DFT results

reaction RhO(cod)* → Rh(cod)* + O* on Rh(211), cod: 1,5-cyclooctadiene
functional: harmonic transition-state theory on rev-vdW-DF2
remark: this method missed its lab check on barriers
log10(k_f/s⁻¹) at 200 °C: 10.3
log10(k_f/s⁻¹) at 300 °C: 10.8
log10(k_f/s⁻¹) at 400 °C: 11.1
log₁₀(k_−1/s⁻¹), reverse step, per site with θ = 1 for each reacting adsorbate, T = 300 °C: 6.5

bare Cu(110), reaction H2 → H* + H*, 1.08 nm² cell
functional: RPBE//r2SCAN+rVV10
remark: not checked against measurements
ΔE_rxn (separated reactants → adsorbed products): -0.08 eV